Calculated properties

ωB97M-V/SMD//B3LYP-D4 with no outer waters predicts that [Hf(C4H4O4)(OH)2(H2O)2] in water (octahedral, singlet, ligand bound by 2 carboxyl O; ligand, in any protonation state: succinate) has a HOMO level of -10.172 eV, an E(LUMO) (may correspond to a diffuse state) of 0.582 eV, an implicit-solvent free energy of solvation of -222.6 kJ/mol and a μ of 14.97 D.

r²SCAN+rVV10 predicts that a single Co adatom on Cu(111) with a quarter monolayer of Cl (remark: not checked against measurements; the search for paths was incomplete; the added element's arrangement is assumed) has a ΔE_hop, easy direction of 0.179 eV.

DFT-HSE06 predicts that Hf(Al)–Ge(Al) in alpha-aluminium oxide [No. 167] (charge -1, spin 1/2, about C3 symmetry, nucleus: Al with 6 O at 1.85 to 1.98 Å, 4.73 Å from the atom with the most spin, mean of 3 alike) (remark: the isotropic part lacks core polarization) has an isotropic component of the aluminum-27 hyperfine interaction of 5.02 MHz and a ²⁷Al anisotropic hyperfine constant b (A∥ = a + 2b) of 0.36 MHz.

r²SCAN on HSE06 geometries gives the Ni(Y) defect in cubic yttrium(III) oxide [No. 206] (charge 0, spin 1/2, on the Y site with 6 O at a mean 2.28 Å, about Ci symmetry, nucleus: Y with 6 O at 2.23 to 2.34 Å, 3.96 Å from the atom with the most spin, mean of 2 alike) (remark: hardly checked against measurements for such a metal; the isotropic part lacks core polarization) an isotropic HFCC of ⁸⁹Y of 0.65 MHz and an A_dip(⁸⁹Y) (A∥ = A_iso + 2A_dip) of 0.27 MHz.